## AgAlTe2 [I-42d]
HSE results
BTE-calculated κ_latt in the direction of easiest heat flow at 300 K (DFT-HSE06): 2.00 W/m-K

## BaZn2O3 [Cmc21], temperature: 300
HSE results
BTE-calculated κ_latt in the direction of easiest heat flow at 300 K (DFT-HSE06): 3.89 W/m-K
direction-averaged LTC in the isotopically pure limit at 300 K (phonon BTE at the HSE06 level): 3.40 W/m-K
four-phonon scattering fraction for heat-carrying phonons at 300 K (BTE, HSE06): 9.0 %
phonon mean-free-path at a normalised accumulated thermal conductivity of 0.5 at 300 K (Peierls–Boltzmann equation, HSE06): 42.5 nm
lattice thermal conductivity along the a axis at 300 K from the Boltzmann transport equation with HSE06: 2.76 W/m-K
κ_lat along the b axis at 300 K from the phonon Boltzmann equation in HSE06: 3.46 W/m-K